Computed values

non-crystalline InGaZnO$_{4}$, Ga atom (bonded to 5 O; 3.18 Å from the defect) at interstitial H (charge -1; as H on metal; nearest metals Ga at 1.6 Å, Zn at 2.9 Å, Ga at 3.2 Å, In at 3.2 Å and Ga at 3.3 Å) by LAK on r2SCAN geometries (remark: such values missed their lab check; a learned potential made the glass; usually not the lowest form at this charge) => gallium-71 quadrupolar coupling C_Q -20.2 MHz
non-crystalline Ga$_{2}$O$_{3}$, Ga atom (bonded to 5 O at 1.85 to 2.02 Å), defect-free, melt-quenched sample 1 by HSE06 on r2SCAN geometries (remark: such values missed their lab check; a learned potential made the glass) => gallium-71 quadrupolar coupling C_Q -25.2 MHz